First-principles data

We ran PBEsol ΔSCF on r²SCAN geometries on the Be_Ga–Te_As complex in CuAu-type In0.5Ga0.5As (In and Ga in alternate (001) planes (the real alloy is mostly random), charge 0, atom: Te with 1 Be at 2.56 Å, 1 Ga at 2.72 Å and 2 In at 2.84 Å, part of the defect) (remark: such values missed their lab check, which had only other elements; one k-point can split like atoms by about 0.3 eV) and found that its Te 3d XPS chemical shift vs. Te on the As site (q = +1) is -0.27 eV. When aqueous acidic Si–N hydrolysis in a silicon nitride cluster model (ring SiF2NH(SiH2NH)3, site SiF2-NH, acid H3O⁺) (3 further explicit waters, etchant at 1 mol/L, associative path) is calculated with ωB97M-V/C-PCM//B3LYP-D4 (remark: this method missed its lab check; in ωB97M-V/SMD it lies below a neighboring minimum, so is no barrier from that side), the relative free energy of the second transition structure (H transfer) at 25 °C, with the sum of the isolated reactants set to zero is 19.6 kJ/mol. When the reaction Ti(C6H6)2* → Ti(C6H6)* + C6H6* on Si/Ti-terminated Ti5Si3(0001) is calculated with optB88-vdW//rev-vdW-DF2 (remark: the same calculation in rev-vdW-DF2 missed its lab check), the E_a from the adsorbed reactant is 0.72 eV and the energy of the activated complex relative to the reactant in the gas phase is -1.80 eV. We ran ωB97M-V/SMD//B3LYP-D4 on the aqueous cleavage of the Si-O bond of Si(CH=CH2)(CH3)2-OSiH3 (a cluster model of a silylated oxide or low-k film) by HF2⁻ (3 further explicit waters, etchant at 1 mol/L, associative path) (remark: this method missed its lab check) and found that its electronic energy of the reactant complex relative to the isolated reactants is -28.8 kJ/mol, its ΔE_elec of TS1 (Si–F formation, 2 H transfers) vs. separated reactants is 15.9 kJ/mol, its electronic energy ΔE of the addition intermediate referenced to the free reactants is 7.5 kJ/mol, its E_elec(TS2, Si–O breaking and H transfer) − E_elec(separated reactants) is 11.1 kJ/mol and its electronic energy of the exit-channel complex relative to the separated-reactant asymptote is -33.7 kJ/mol. When an I atom (bonded to Hf) of intact adsorbed HfI4 on NH2-, OH- and NH-terminated amorphous Si2N2O (1.7, 3.4 and 3.4 per nm², respectively) (coverage 0.85 per nm²) is calculated with r²SCAN+rVV10 (remark: one small patch, and a learned potential made the glass; the surface is metastable, as it has a lower form; a bond of the surface opens), the I-Hf bond distance is 2.75 Å and the height above the topmost non-hydrogen atom of the adsorbate-free surface is 4.3 Å. When the vapor-phase conversion of NiHCl and BH3 into NiH2 and BH2Cl by exchange of ligands is calculated with PBE0-D3(BJ)//ωB97X-D3(BJ) (remark: not checked against measurements; a ground state's spin is unsure), the enthalpy change from reactants to products at 298 K is 47.4 kJ/mol. When Al diffusion along the coincidence interface of Cu(111) with N-terminated wurtzite AlN(000-1) (matched at 13:9 surface cells, rotated by 13.9°, AlN strained by -2.2% and -2.2%) is calculated with r2SCAN (remark: this method missed its lab check; an idealized interface; the cell's two interfaces act on each other across the thin layer), the sum of migration energy along [-101] and any defect formation energy is 1.04 eV and the sum of migration energy along [1-21] and any defect formation energy is 1.04 eV. We ran HSE06 on r²SCAN geometries on an O atom (neighbours Ga at 1.84 Å (which has 4 O), Zn at 1.92 Å (3 O), Zn at 1.93 Å (4 O); 2.74 Å from the defect) at an O vacancy with one H 2.1 Å away (charge 0; as H on metal; the missing O was bonded to 1 Ga and 3 Zn; the metals nearest to the vacant site are Ga at 1.7 Å, Zn at 2.1 Å, Zn at 2.4 Å, Zn at 2.4 Å and Zn at 3.3 Å) in amorphous Ga-Zn oxide (Ga:Zn = 1:2) (remark: a learned potential made the glass; it may ionize in a larger cell; this form is never the stable one in HSE06) and found that its spin-up minus spin-down s-electron count in the atomic PAW sphere is 0.013 electrons and its p spin population ρ_p inside the atom's PAW sphere is 0.041 electrons. We ran r2SCAN on interstitial F at the B20 CoSi(001)/Ti(0001) coincidence interface (one solute atom per 1.15 nm², matched at 6:15 surface cells, rotated by 0°, Ti strained by 3.4% and -0.5%) (remark: not checked against measurements; an idealized interface, with no sites tried inside the Ti; the partner has distorted; r2SCAN probably overstates its magnetism; a lower, rearranged form isn't counted; may not be fully relaxed; the host has moments that may be an artifact; the interface was relaxed in a higher electronic state; the conductor would break within itself first) and found that its free-surface segregation energy from an interstitial site in bulk CoSi (negative if bound) (solute on the Ti fracture surface) is -8.31 eV. When an O atom (bonded to 3 In at 2.06 to 2.11 Å) in amorphous In-Ga-Zn oxide (In:Ga:Zn = 5:1:6) (defect-free, quenched sample 6) is calculated with LAK on r²SCAN geometries (remark: such values missed their lab check; a learned potential made the glass), the C_Q(¹⁷O) is 4.57 MHz. We ran r2SCAN on an O atom (neighbours Ga at 1.85 Å (which has 3 O), Ga at 1.92 Å (5 O), Ga at 1.99 Å (5 O); 3.5 Å from the defect) at an O vacancy holding one H (charge -1; as H on metal; the missing O was bonded to 2 Ga and 2 Zn; nearest metals Ga at 1.8 Å, Zn at 2.1 Å, Zn at 2.1 Å, Ga at 2.4 Å and Ga at 3.3 Å) in amorphous Ga-Zn oxide (Ga:Zn = 2:1) (remark: not checked against measurements; a learned potential made the glass; metals trap two of the electrons; includes a lasting rearrangement of the glass; without the cell's charged background, about 0.2 eV higher per unit of positive charge; with the core hole its sign may differ) and found that its initial-state ΔBE(O 1s) vs. the O mean in the defect-free film is -0.63 eV and its initial-state O 1s core-level binding energy shift relative to the same atom in the defect-free structure is -0.69 eV. We ran PBE0-D3(BJ)/SMD//B3LYP-D4 with no outer waters on the aqueous conversion of [Fe(C4H2O4)(H2O)4]⁺ (octahedral, sextet, ligand bound by 2 carboxyl O) to [Fe(C4H3O4)(OH)(H2O)4]⁺ (octahedral, sextet, ligand bound by 1 carboxyl O, protonated at carboxyl O) (balanced by liquid water; ligand, in any protonation state: maleate) (remark: not checked against measurements) and found that its ΔG°(25 °C) is 5.7 kJ/mol. We ran HSE06 (partly with r²SCAN force constants) + T-matrix and Boltzmann transport on the point defect Fe_i in α-Al2O3 (R-3c) (neutral, 2 unpaired electrons, 1e20 defects/cm³, averaged over directions) (remark: the same calculation in r2SCAN missed its lab check; leaves out scattering by the defect's spin or reorientation; may not be converged in the phonon mesh) and found that its lattice thermal conductivity at room temperature with defect scattering from force-constant changes only (defect mass neglected) is 26.6 W/m-K. We ran HISS on C on Ga's site with added H near the interface of SiO2 on the polar faces of GaN (3.7 Å into the GaN from interface 1, the Ga face, (0001), of GaN against SiO2) (remark: one site in one model; shallow levels aren't counted; the passivant doesn't stay bonded at the defect) and found that its equilibrium trap charge state with the Fermi level at E_v of GaN is 2 e and its most stable defect charge when the Fermi energy is at the bottom of the GaN conduction band is 0.00 e. We ran HSE06 on r²SCAN geometries on an O atom (bonded to 2 Ga and 1 Zn; 2.82 Å from the defect) at an O vacancy holding one H (charge -1; as H on metal; the missing O was bonded to 1 In, 1 Ga and 2 Zn; nearest metals Ga at 1.9 Å, Zn at 2.1 Å, In at 2.4 Å, Zn at 2.6 Å and In at 3.3 Å) in In-Ga-Zn oxide (amorphous, 1:1:4 metal atomic ratio) (remark: such values missed their lab check; a learned potential made the glass; it may ionize in a larger cell; metals trap two of the electrons, and in HSE06 such forms are almost never as stable as charge +1) and found that its C_Q(¹⁷O) is 4.26 MHz. When the gas-phase ligand exchange via proton transfer Co(CH2CHCH2)(CO)3 + (CH3)3CNH2 → Co((CH3)3CNH)(CO)3 + CH3CHCH2 is calculated with PW6B95-D3(BJ)//ωB97X-D3(BJ) (remark: the same calculation in ωB97M-V missed its lab check on activation energies), the enthalpy of activation at 298 K (triplet pathway, from separated reactants) is 127.4 kJ/mol. We ran transition-state theory on r²SCAN+rVV10 on the reaction Si-O + HCl → Si-Cl + H-O of one molecule with one Si-O bond in densified amorphous SiO2 (at one 1.62 Å bond picked as typical, with the attacked Si bonded to 4 O, and the leaving O to 2 Si at an angle of 137° to the bond) (remark: not checked against measurements; the glass is a bond-switching model; the highest of 2 saddles; rough, as the saddle's unstable mode wasn't resolved; no tunnelling or back reaction) and found that its decadic logarithm of the kinetic prefactor in s⁻¹ with the zero-point vibrational term at 900 °C is 12.0. We ran LAK on r²SCAN geometries on an O atom (bonded to 3 Ga at 1.83 to 2.26 Å) in amorphous Ga2O3 (defect-free, quenched sample 6) (remark: such values missed their lab check; a learned potential made the glass) and found that its C_Q(¹⁷O) is 5.04 MHz. When the point defect Li_i in ordered Mg0.5Zn0.5Se (P-4m2) (an ordered alloy) is calculated with DD-RSH-CAM + a hydrogenic model with r²SCAN's band mass (remark: a lower state may be missing; this method missed its lab check), the charge-state transition level (+/0) referenced to the VBM is 3.71 eV and the charge-state transition level (+/0) under the CBM is 0.04 eV. When a Zn atom (bonded to 4 O; 2.75 Å from the defect) at interstitial H (charge -1; as a hydroxyl; nearest metals Ga at 2.6 Å, In at 2.7 Å, In at 2.7 Å, Zn at 2.8 Å and Zn at 2.8 Å) in In-Ga-Zn oxide (amorphous, 3:1:2 metal atomic ratio) is calculated with r2SCAN (remark: such values missed their lab check; a learned potential made the glass; metals trap two of the electrons, and in HSE06 such forms are almost never as stable as charge +1; includes a lasting rearrangement of the glass), the ⁶⁷Zn quadrupolar coupling constant C_Q is 27.2 MHz and the asymmetry parameter of the nuclear quadrupole interaction is 0.40. When an O atom (bonded to 1 Ga and 3 Zn; to 4 Zn without the defect; 3.61 Å from the defect) at interstitial H (charge -1; as a hydroxyl; nearest metals Zn at 2.7 Å, Ga at 2.7 Å, Ga at 2.9 Å, In at 2.9 Å and Ga at 3.2 Å) in In-Ga-Zn oxide (amorphous, 1:3:2 metal atomic ratio) is calculated with r2SCAN (remark: not checked against measurements; a learned potential made the glass; metals trap two of the electrons, and in HSE06 such forms are almost never as stable as charge +1; without the cell's charged background, about 0.2 eV higher per unit of positive charge; with the core hole its sign may differ), the initial-state ΔBE(O 1s) vs. the O mean in the defect-free film is -0.40 eV and the initial-state O 1s core-level binding energy shift relative to the same atom in the defect-free structure is 0.26 eV. When an O atom (bonded to 3 In; to 4 In without the defect; 3.27 Å from the defect) at interstitial H (charge -1; as a hydroxyl; nearest metals Zn at 2.3 Å, Zn at 2.5 Å, In at 2.8 Å, Zn at 3.3 Å and In at 3.3 Å) in amorphous InZnO_x (In/Zn = 1/1) is calculated with HSE06 on r²SCAN geometries (remark: such values missed their lab check; a learned potential made the glass; it may ionize in a larger cell; metals trap two of the electrons, and in HSE06 such forms are almost never as stable as charge +1), the C_Q(¹⁷O) is 4.83 MHz. When the removal of one surface atom as H2O(g) on hexagonal La2O3(0001) with 11.6 HBr nm⁻² adsorbed on the initially clean surface (1.20 nm² cell) is calculated with r²SCAN+rVV10 (remark: not checked against measurements; a rebuilt layer, which a real surface needn't reach; an upper bound), the E_rem, lowest value among the sites found, any ligands sourced from the surface is 1.37 eV. When atomic F adlayer on Al-terminated Ni2Al3(10-11) (1.21 nm² cell) is calculated with RPBE//rev-vdW-DF2 (remark: not checked against measurements; the surface itself rearranges), the ΔE_f per adsorbate at 6.6 nm^-2 vs. F2(g), mean is -4.30 eV, the ΔE_f per adsorbate at 8.3 nm^-2 vs. F2(g), mean is -4.30 eV, the ΔE_f per adsorbate at 10.8 nm^-2 vs. F2(g), mean is -4.25 eV, the ΔE_f per adsorbate at 12.4 nm^-2 vs. F2(g), mean is -4.20 eV and the ΔE_f per adsorbate at 17.4 nm^-2 vs. F2(g), mean is -4.06 eV.